Calculations on NbMoTe₄ (Amm2) (-1.6% uniaxial deformation along [100]) with DFT-HSE06 yield a density of states within about 0.2 eV of the Fermi energy of 0.383 states/eV per atom.
Calculations on CoAg (R-3m) (under 6 GPa) with DFT-PBEsol yield a V/N of 13.2 A^3/atom.
With PET-OMat-S (machine-learned potential), we obtain for Ta3Mn2Ag (P4/mmm) a formation enthalpy of -0.03 eV per atom.
Calculations on Sr₂InBi₅ (Cmmm) with PET-OMat-S (machine-learned potential) yield a V/N of 32.3 A^3/atom.
With DFT-r2SCAN, we obtain for HfCo₄Ge₃ (I4/mmm) (remark: doubtful: it relaxed to a cell whose proportions differ from the given one's by over 8%; without LO-TO splitting) a maximum zone-center phonon frequency (no LO-TO splitting) of 247 cm⁻¹.
Calculations on Cu₂HgSnSSe₃ (Amm2) with DFT (LDA) (remark: doubtful: it includes the strain energy of another functional's geometry) yield a ΔE relative to the Cm configuration of 44.37 meV/atom.
With AM05, we obtain for La6Bi3PSe2 (C2/m) a density of states within about 0.4 eV of the Fermi energy of 0.403 states/eV per atom.
With DFT-r2SCAN, we obtain for KAsSe₃ (Immm) a formation enthalpy of -0.50 eV per atom.
With DFT-HSE06, we obtain for La4PdO7 (C2/m) (+0.5% uniaxial strain along [001]) a calculated E_g of 2.22 eV.
With rev-vdW-DF2, we obtain for Pd₂SiS₆ (C2/m) a calculated minimum vertical band gap of 0.704 eV.
Calculations on VMoSiC₃ (P3m1) with BLYP (remark: doubtful: it includes the strain energy of another functional's geometry) yield a formation enthalpy of 0.06 eV per atom.
With LAK, we obtain for Rb₂Cd₂SbBi (P4mm) (remark: doubtful: it includes the strain energy of another functional's geometry) a formation enthalpy of -0.45 eV per atom.
Calculations on TiNi₄Au (F-43m) with DFT-r2SCAN yield a length of lattice vector a of 6.646 Å, a ρ of 10.85 g cm⁻³, a mean nearest-neighbour (NN) spacing of 2.485 Å, a shortest Ti–X distance (X in the first shell) of 2.756 Å and a longest Ti bond length in the first coordination shell of 2.878 Å.
Calculations on Na2AuGaF6 (C2/m) with DFT-PBEsol yield a formation enthalpy of -2.22 eV per atom.
Calculations on Sr₂OTe (P4/nmm) (under 6 GPa) with DFT-HSE06 yield a photon energy at which the absorption coefficient reaches 10 μm⁻¹ of 3.900 eV, a reflectivity R(λ = 589 nm) of 15.62 %, a refractive index n (λ = 589 nm) of 2.307, an extinction coefficient k at 589 nm of 0.000, a refractive index n (λ = 193 nm) of 2.426 and an extinction coefficient k at 193 nm of 1.198.
Calculations on ScZnGaO4 (R3m) (+2.4% biaxial strain in the (0001) plane, other dimensions held) with DFT-PBEsol yield a strain energy of 15.08 meV/atom and a mean biaxial stress (tension positive) of 8.751 GPa.